When InGeSbS (P3m1) is calculated with r2SCAN+D3(BJ), the density is 5.037 g/cm³, the mean distance to the nearest neighbour is 2.587 Å, the lattice constant a is 4.009 Å, the lattice constant c is 8.082 Å and the mean distance from the Sb site to its 3 nearest neighbours is 2.633 Å.

When monoclinic PbSnAu4Sb4 (C2/m, no. 12) is calculated with PBEsol, the density is 11.09 g/cm³, the mean distance to the nearest neighbour is 2.808 Å, the lattice constant a is 16.22 Å, the lattice constant b is 4.160 Å, the lattice constant c is 7.186 Å and the β of the conventional cell is 98.55 °.

When Y2ZnTiO6 (R-3) is calculated with r2SCAN, the density is 5.554 g/cm³, the mean distance to the nearest neighbour is 2.013 Å, the lattice constant a is 5.514 Å, the lattice constant c is 13.18 Å and the mean distance from the Y site to its 3 nearest neighbours is 2.208 Å.

We ran r2SCAN on Ti3AlN4 (Pm-3m) and found that its density is 5.056 g/cm³, its mean distance to the nearest neighbour is 2.103 Å, its lattice constant a is 4.207 Å, its mean distance from Al to its 6 nearest neighbours is 2.103 Å and its mean distance from Ti to its 6 nearest neighbours is 2.103 Å.

We ran r2SCAN on orthorhombic NbGaO4 (P21212, no. 18) and found that its density is 5.843 g/cm³, its mean distance to the nearest neighbour is 1.940 Å, its lattice constant a is 4.619 Å, its lattice constant b is 4.960 Å, its lattice constant c is 5.623 Å and its mean distance from the Ga site to its 6 nearest neighbours is 2.019 Å.

When tetragonal AlCuHf (P4/nmm, no. 129) is calculated with r2SCAN, the density is 9.001 g/cm³, the mean distance to the nearest neighbour is 2.590 Å, the lattice constant a is 3.901 Å, the lattice constant c is 6.521 Å and the mean distance from the Al site to its 9 nearest neighbours is 2.673 Å.

We ran r2SCAN on orthorhombic Ru2GeSb (Pmc21, no. 26) and found that its density is 9.914 g/cm³, its mean distance to the nearest neighbour is 2.485 Å, its lattice constant a is 3.206 Å, its lattice constant b is 6.800 Å, its lattice constant c is 6.093 Å and its mean distance from the Ru site to its 10 nearest neighbours is 2.825 Å.

We ran r2SCAN on tetragonal Rh2RuCuSc8 (I4/mmm, no. 139) and found that its density is 5.067 g/cm³, its mean distance to the nearest neighbour is 2.760 Å, its lattice constant a is 4.533 Å, its lattice constant c is 23.28 Å and its mean distance from the Sc site to its 14 nearest neighbours is 3.233 Å.

When orthorhombic Ni9FeV2 (Immm, no. 71) is calculated with r2SCAN, the density is 8.744 g/cm³, the mean distance to the nearest neighbour is 2.466 Å, the lattice constant a is 3.489 Å, the lattice constant b is 7.099 Å, the lattice constant c is 10.52 Å and the mean distance from V to its 12 nearest neighbours is 2.481 Å.

We ran PBEsol on cubic Sr6N2BiSb (Fm-3m, no. 225) and found that its density is 5.343 g/cm³, its mean distance to the nearest neighbour is 2.794 Å, its lattice constant a is 10.32 Å, its mean distance from Bi to its 12 nearest neighbours is 3.649 Å and its mean distance from Sb to its 12 nearest neighbours is 3.649 Å.

We ran r2SCAN on tetragonal SnCaAg2S4 (I-42m, no. 121) and found that its density is 4.072 g/cm³, its mean distance to the nearest neighbour is 2.488 Å, its lattice constant a is 6.158 Å, its lattice constant c is 10.81 Å and its mean distance from the Ca site to its 4 nearest neighbours is 2.753 Å.

When HfTi2Zr6Ag3 (Cmmm) is calculated with r2SCAN, the density is 7.724 g/cm³, the mean distance to the nearest neighbour is 3.025 Å, the lattice constant a is 4.412 Å, the lattice constant b is 13.27 Å, the lattice constant c is 8.408 Å and the mean distance from Hf to its 12 nearest neighbours is 3.090 Å.

We ran r2SCAN on rhombohedral NiIr (R-3m, no. 166) and found that its density is 16.58 g/cm³, its mean distance to the nearest neighbour is 2.568 Å, its lattice constant a is 2.653 Å, its lattice constant c is 12.37 Å and its mean distance from the Ni site to its 12 nearest neighbours is 2.610 Å.

When orthorhombic CuScMg (Cmcm, no. 63) is calculated with r2SCAN, the density is 4.044 g/cm³, the mean distance to the nearest neighbour is 2.759 Å, the lattice constant a is 4.701 Å, the lattice constant b is 8.144 Å, the lattice constant c is 5.698 Å and the mean distance from the Cu site to its 9 nearest neighbours is 2.900 Å.

When tetragonal PtAu5 (P4/mmm, no. 123) is calculated with r2SCAN, the density is 19.08 g/cm³, the mean distance to the nearest neighbour is 2.867 Å, the lattice constant a is 2.899 Å, the lattice constant c is 12.22 Å and the mean distance from the Au site to its 12 nearest neighbours is 2.900 Å.

When BeZn3Hg2S5Se (Cm) is calculated with HSE06, the density is 5.506 g/cm³, the mean distance to the nearest neighbour is 2.320 Å, the lattice constant a is 17.14 Å, the lattice constant b is 3.887 Å, the lattice constant c is 7.894 Å and the β of the conventional cell is 104.1 °.

When tetragonal TiSc2GeC (P4/mmm, no. 123) is calculated with r2SCAN, the density is 4.538 g/cm³, the mean distance to the nearest neighbour is 2.325 Å, the lattice constant a is 4.416 Å, the lattice constant c is 4.173 Å and the mean distance from the Ge site to its 12 nearest neighbours is 3.066 Å.

When trigonal MoSiGe (P3212, no. 153) is calculated with r2SCAN, the density is 7.694 g/cm³, the mean distance to the nearest neighbour is 2.601 Å, the lattice constant a is 4.692 Å, the lattice constant c is 6.678 Å, the mean distance from Si to its 10 nearest neighbours is 2.666 Å and the mean distance from Ge to its 10 nearest neighbours is 2.669 Å.

We ran r2SCAN on GaAlP2 (Pmn21) and found that its density is 3.225 g/cm³, its mean distance to the nearest neighbour is 2.364 Å, its lattice constant a is 3.855 Å, its lattice constant b is 6.677 Å, its lattice constant c is 6.348 Å and its mean distance from the P site to its 4 nearest neighbours is 2.367 Å.

We ran r2SCAN on tetragonal Bi2Ga3CuSe2 (P-4m2, no. 115) and found that its density is 6.582 g/cm³, its mean distance to the nearest neighbour is 2.565 Å, its lattice constant a is 4.273 Å, its lattice constant c is 11.73 Å and its mean distance from the Bi site to its 4 nearest neighbours is 2.696 Å.

We ran r2SCAN on Sr3W2O9 (R-3m) and found that its density is 7.154 g/cm³, its mean distance to the nearest neighbour is 2.046 Å, its lattice constant a is 5.557 Å, its lattice constant c is 20.17 Å and its mean distance from Sr to its 12 nearest neighbours is 2.778 Å.

We ran PBEsol on monoclinic Au9Pt2Ni (C2/m, no. 12) and found that its density is 19.04 g/cm³, its mean distance to the nearest neighbour is 2.780 Å, its lattice constant a is 4.916 Å, its lattice constant b is 8.513 Å, its lattice constant c is 9.399 Å and its β of the conventional cell is 99.90 °.

When tetragonal RuPt2Mo4Nb (P-4m2, no. 115) is calculated with r2SCAN, the density is 12.88 g/cm³, the mean distance to the nearest neighbour is 2.544 Å, the lattice constant a is 5.009 Å, the lattice constant c is 4.975 Å and the mean distance from the Ru site to its 14 nearest neighbours is 2.886 Å.

We ran PBEsol on Pt3S2O2Te2 (Cm) and found that its density is 10.23 g/cm³, its mean distance to the nearest neighbour is 2.319 Å, its lattice constant a is 18.61 Å, its lattice constant b is 3.615 Å, its lattice constant c is 4.520 Å and its β of the conventional cell is 91.78 °.

When orthorhombic AlGa2P3 (C222, no. 21) is calculated with r2SCAN, the density is 3.525 g/cm³, the mean distance to the nearest neighbour is 2.364 Å, the lattice constant a is 5.462 Å, the lattice constant b is 16.39 Å, the lattice constant c is 5.461 Å and the mean distance from the P site to its 4 nearest neighbours is 2.365 Å.

Measurements on MgSe (P63mc) find a = 4.145, c = 6.723 Å (hexagonal). Measurements on MgSe (rock salt, Fm-3m) find a density of 4.2 g/cm³. When wurtzite MgSe (P63mc, no. 186) is calculated with r2SCAN, the density is 3.274 g/cm³, the mean distance to the nearest neighbour is 2.570 Å, the lattice constant a is 4.216 Å, the lattice constant c is 6.805 Å and the shortest distance from Mg to another atom is 2.570 Å.

When orthorhombic ZnCdGeO4 (Pmc21, no. 26) is calculated with r2SCAN, the density is 6.346 g/cm³, the mean distance to the nearest neighbour is 1.900 Å, the lattice constant a is 3.332 Å, the lattice constant b is 7.985 Å, the lattice constant c is 6.184 Å and the mean distance from the Zn site to its 6 nearest neighbours is 2.280 Å.

We ran PBEsol on orthorhombic GaScN2 (Pmm2, no. 25) and found that its density is 5.728 g/cm³, its mean distance to the nearest neighbour is 2.137 Å, its lattice constant a is 3.075 Å, its lattice constant b is 4.429 Å, its lattice constant c is 9.110 Å and its mean distance from the Ga site to its 6 nearest neighbours is 2.159 Å.

When cubic TaZrK2O6 (Fm-3m, no. 225) is calculated with r2SCAN, the density is 5.429 g/cm³, the mean distance to the nearest neighbour is 2.179 Å, the lattice constant a is 8.174 Å and the mean distance from the Zr site to its 6 nearest neighbours is 2.099 Å.

When trigonal InB3N3As (P3m1, no. 156) is calculated with r2SCAN, the density is 4.474 g/cm³, the mean distance to the nearest neighbour is 1.658 Å, the lattice constant a is 2.713 Å, the lattice constant c is 15.39 Å and the mean distance from the B site to its first shell of neighbours is 1.677 Å.

We ran r2SCAN on tetragonal Cu2YLa (P4/mmm, no. 123) and found that its density is 6.574 g/cm³, its mean distance to the nearest neighbour is 3.020 Å, its lattice constant a is 3.544 Å, its lattice constant c is 7.139 Å and its mean distance from the Cu site to its 13 nearest neighbours is 3.228 Å.

We ran r2SCAN on B3As2Sb (Imm2) and found that its density is 5.584 g/cm³, its mean distance to the nearest neighbour is 2.098 Å, its lattice constant a is 3.491 Å, its lattice constant b is 10.47 Å, its lattice constant c is 4.945 Å and its mean distance from the B site to its 4 nearest neighbours is 2.142 Å.